Sc8IrGa2 [C2/m] was studied in r2SCAN, where its mean Bader basin volume (Sc) equals 14.5 Å³, its mean Bader basin volume (Ir) equals 42.5 Å³ and its mean Bader basin volume (Ga) equals 36.6 Å³.
AuLi$_{2}$K$_{3}$F$_{9}$ [C2/m] was studied in HSE06, where its calculated least direct gap equals 2.07 eV and its calculated band gap with spin-orbit coupling equals 2.00 eV.